First-principles data

We ran GGA-PBEsol on Cu2HfTe3 in C2/m and found that its mean nearest-neighbour (NN) distance of hafnium for a coordination number of 9 is 2.907 Å.
We ran GGA-PBEsol on Ag4Zn3(100) in I4/mmm (6.1 Å thick film) and found that its mean NN distance is 2.649 Å, its z_max − z_min of the slab's atomic positions is 6.335 Å and its minimum distance between any two atoms is 2.605 Å.
We ran GAM on BeTlBr3(001) in C2/m (10.8 Å thick film) (remark: doubtful: it includes the strain energy of another functional's geometry) and found that its E_surf is 0.05 J/m2.
We ran WC on the (10-11) surface of ZrCo6Si6 in P6/mmm (11.0 Å film) and found that its work function is 4.86 eV.
When Ba2RuInO6 in Fm-3m is calculated with vdW-DF2 (remark: not the ground state), the maximum local spin moment is 1.915 μB.
When Ba2TiSnO6 in P4/mmm is calculated with HSE, the theoretical band gap is 4.06 eV.
We ran optPBE-vdW on S substituting for O (site 5 of 8) in BaHf2O5 in C2/m (1 in 30) (remark: doubtful: it includes the strain energy of another functional's geometry) and found that its ΔE_sub is 3.26 eV.
We ran DFT-LDA on neutral H_i in NbCo4Ag in F-43m (24-atom cell, chemical potentials of the pure elements) (remark: doubtful: it includes the strain energy of another functional's geometry) and found that its formation energy E_f is -0.25 eV.
We ran r²SCAN on neutral V_O (next to 2 Ti and 1 W) in HfWTi2O8 in Cmmm (supercell of 24 atoms) and found that its mean radial displacement of the defect's first coordination shell (positive outward) is -0.231 Å and its maximum atomic displacement in the host lattice is 0.610 Å.
We ran mBEEF on a neutral S vacancy in Zr4C2SbS in P-6m2 (32-atom cell) and found that its density of states within about 0.4 eV of the Fermi energy is 0.399 states/eV per atom.
We ran HSEsol on cubic BaMoO3 and found that its density of states within about 0.4 eV of the Fermi energy is 0.303 states/eV per atom.
We ran MACE-MPA-0 (machine-learned potential) on SrSbAsO6 in P312 (remark: without LO-TO splitting) and found that its highest-frequency Γ mode without LO–TO splitting is 672 cm-1.
When V3GaN in Cmcm is calculated with GGA-PBEsol, the volume is 11.6 Å³ per atom.
When HfNb2VC4(100) in I4/mmm (4.4 Å thick film) is calculated with HSE (remark: doubtful: it includes the strain energy of another functional's geometry), the E_surf is 1.63 J/m2.
When the (010) surface of Rh2CuAl8 in C2/m (13.6 Å film) is calculated with OFR2, the work function is 4.31 eV.
When neutral Zn_Ti in zinc titanium nitride in I-42d (40-atom cell, chemical potentials of the pure elements) is calculated with r2SCAN+D3(BJ)-ATM, the formation energy E_f is 7.03 eV.